{"formula": "Mg8ZnN6", "sg": "P63/mcm", "xc": "r2SCAN shifted to the HSE06 gap", "calculated excess of the optical onset over the energy gap [eV]": 0.04, "direct optical absorption onset E_onset at 10 μm⁻¹ [eV]": 3.62, "α_direct at λ = 589 nm [per μm]": 0.00, "ideal solar cell efficiency η (thickness L = 0.5 μm, direct absorption) [%]": 16.9}
{"formula": "Ba3Ho2Cu2PtO10", "sg": "C2/m", "xc": "r2SCAN meta-GGA", "single-crystal elastic constant C46 [GPa]": -1.9}
{"formula": "Na2BiInS4", "sg": "P2/m", "xc": "r2SCAN meta-GGA", "avg. Bader vol. (Na) [Å^3]": 9.5, "avg. Bader vol. (Bi) [Å^3]": 21.2, "avg. Bader vol. (In) [Å^3]": 15.6, "avg. Bader vol. (S) [Å^3]": 31.1}
{"formula": "Y2Bi2O7", "sg": "Fd-3m", "xc": "r2SCAN meta-GGA", "dNN(Bi–O) [Å]": 2.21, "dNN(Y–O) [Å]": 2.34}
{"formula": "spinel FeSc2S4", "xc": "r2SCAN meta-GGA", "ρ [g/cm³]": 3.14}
{"formula": "LaFe9Si4", "sg": "I4/mcm", "xc": "r2SCAN meta-GGA", "bulk modulus [GPa]": 115}
{"formula": "KCoS2", "sg": "P-3m1", "xc": "r2SCAN meta-GGA", "E_f [eV per atom]": -0.80}
{"formula": "Cu2FeF9", "sg": "P-3m1", "xc": "r2SCAN+U", "⟨q_Bader⟩(Cu) [e]": 1.83, "⟨q_Bader⟩(Fe) [e]": 2.21, "⟨q_Bader⟩(F) [e]": -0.65}